First-principles data

According to HISS, C9H11ClN2O [P-1] (at 1.5 GPa) has a calculated band-gap energy of 3.85 eV. According to DFT-PBEsol, the Nb-Mn-Pd compound Nb2Mn3Pd [P63/mmc, no. 194] has a calculated band-gap energy of 0.00 eV. At the optB88-vdW level, TiWS2Se2 [P-6m2, no. 187] (ε_biax = -1.2% in the (0001) plane) shows a calculated band-gap energy of 0.00 eV. At the hybrid DFT (HSE06) level, strontium hafnium oxide (Sr4Hf3O10) [I4/mmm, no. 139] (ε_biax = +0.5% in the (110) plane) shows a calculated band-gap energy of 5.25 eV. According to WC, SiSn [Cm] has a calculated band-gap energy of 0.00 eV. At the HSEsol level, the Ti-Mo-Co compound Ti2Mo5Co [Pmmm, no. 47] shows a calculated band-gap energy of 0.00 eV. At the BLYP level, Ge3Sn4C3 [R3m] shows a calculated band-gap energy of 0.00 eV. At the revPBE0 level, barium strontium sulfide (BaSr2S3) [C2/c, no. 15] shows a calculated band-gap energy of 4.10 eV. At the r²SCAN+D3(BJ) level, C6H3I2NSe3 [P-1, no. 2] (uniaxially strained by +3% along [010], zero transverse strain) shows a calculated band-gap energy of 0.44 eV. At the hybrid DFT (HSE06) level, tantalum trialuminide (TaAl3) [Fm-3m, no. 225] shows a calculated band-gap energy of 0.00 eV. When TaAl3 (I4/mmm) is measured, the band gap is 0 eV (metallic, no gap). At the HSE12 level, CO2 [R-3c] shows a calculated band-gap energy of 8.90 eV. At the HSEsol level, β-oxygen (O) shows a calculated band-gap energy of 4.19 eV. At the DFT-PBEsol level, tantalum nickel antimonide (TaNi6Sb) [P4/mmm, no. 123] shows a calculated band-gap energy of 0.00 eV. At the PBEsol+D3(BJ) level, AuIn [Pnma] shows a calculated band-gap energy of 0.00 eV. As measured, AuIn (phase not stated) has a band gap of 0 eV (a metal, no gap). At the HSE06+D3(BJ) level, SnBiTe3 [R-3] shows a calculated band-gap energy of 0.43 eV. According to DD-r²SCANH, C4H8I4Sn [P-421c, no. 114] (ε_biax = +1% in the (110) plane) has a calculated band-gap energy of 5.64 eV. According to DFT (r2SCAN), zirconium silver silicide (ZrAgSi) [I4/mmm, no. 139] has a calculated band-gap energy of 0.00 eV. According to HSE03, YGe2TaO8 [I-4m2] (+1.5% uniaxial strain along [001]) has a calculated band-gap energy of 4.96 eV. At the DFT-PBEsol level, the Ta-Fe-Al-Ga compound Ta6FeAlGa [P-6, no. 174] (+1% axial strain in the [0001] direction) shows a calculated band-gap energy of 0.00 eV. At the hybrid DFT (HSE06) level, the Nb-W-Mo compound NbWMo2 [Fm-3m, no. 225] shows a calculated band-gap energy of 0.00 eV. At the DFT (r2SCAN) level, the Ru-Al compound Ru5Al3 [Cmmm, no. 65] (remark: not the ground state) shows a calculated band-gap energy of 0.00 eV. According to DFT (LDA), CuAl2-type dichromium boride (ε_biax = +1% in the (001) plane) has a calculated band-gap energy of 0.00 eV. In experiments on unstrained Cr2B (tetragonal, I4/mcm), the band gap is 0 eV (metallic, no gap). At the r²SCANh level, MgCdCoAs2O8 [P1] (+1.6% biaxial strain in the (001) plane, other dimensions held) shows a calculated band-gap energy of 2.67 eV. According to DFT (LDA), Cd2Zn3Te5 [I-4m2] has a calculated band-gap energy of 0.66 eV. When Cd0.4Zn0.6Te (alloy, zinc blende, F-43m) is measured, the optical gap is 1.7 eV (film, direct; thermally evaporated, annealed at 400 C in Ar, UV-VIS-NIR spectroscopy). At the DFT (r2SCAN) level, scandium silver sulfide (Sc5AgS8) [F-43m, no. 216] shows a calculated band-gap energy of 1.71 eV. At the DFT (LDA) level, K2Au2TiSe4 [C222] shows a calculated band-gap energy of 0.55 eV. At the revPBE0 level, LaBaS2Cl [P4/nmm, no. 129] shows a calculated band-gap energy of 1.58 eV. According to DFT-PBEsol, Zn2Cd5S6Se [R3m, no. 160] (-1% axial strain in the [0001] direction) has a calculated band-gap energy of 1.07 eV. According to vdW-DF-cx, o-hafnium oxide [Pca21, no. 29] (uniaxially strained by -2.25% along [001], zero transverse strain) has a calculated band-gap energy of 4.36 eV. Measurements on unstrained HfO2 (phase not stated) find a band gap of 5.8 eV. According to hybrid DFT (HSE06), Hf2AgCuK2Se6 [Amm2, no. 38] has a calculated band-gap energy of 1.22 eV. According to r²SCAN+D3(BJ), GaIn7Se4S4 [P3m1, no. 156] (+1.5% axial strain in the [0001] direction) has a calculated band-gap energy of 1.07 eV. At the DFT (LDA) level, C6H14Cl4CoN2 [P21/c, no. 14] shows a calculated band-gap energy of 0.65 eV.